Simulation summary

Q: What does PET-OMat-S (machine-learned potential) give for a neutral Sn vacancy in Cs2SnSb2 (space group C2/c) (30-atom cell, from the pure elements)?
A: The formation energy is 2.07 eV.

Q: What does DFT-r2SCAN give for the Sn_In defect (site 1 of 3) in ScIn₃GaN₅ (space group R3m, No. 160) (1 out of 9)?
A: The lattice constant a is 3.455 Å, the lattice constant c is 42.29 Å, the mean distance from the doped site to its 4 nearest neighbours is 2.084 Å and the change in volume per atom is 0.448 %.

Task: estimate the DFT (LDA) result for an AgSn₄Se₅(110) slab (space group I4/m, No. 87) (13.0 Å thick) (remark: doubtful: it includes the strain energy of another functional's geometry).
Answer: surface energy 0.50 J/m2

Task: estimate the optB88-vdW result for a Pd(111) slab (17.9 Å thick).
Answer: density of states within about 0.2 eV of the Fermi level 2.384 states/eV per atom

Task: estimate the DFT-HSE06 result for the Va_Cu⁰ defect in Ba₂IrCu (space group R3m, No. 160) (28-atom host supercell).
Answer: density of states within about 0.4 eV of the Fermi level 0.504 states/eV per atom

Task: estimate the DFT-r2SCAN result for a HfNb₂Si₂(100) slab (space group P4/mbm, No. 127) (13.6 Å thick).
Answer: work function 4.10 eV

Q: What does DFT-PBEsol give for a Hf₃Ti₂C₅(010) slab (space group Immm, No. 71) (6.8 Å thick)?
A: The work function is 4.14 eV.

Task: estimate the DFT-PBEsol result for SnSi₃ (space group P4̄m2, No. 115).
Answer: volume 23.3 Å³/atom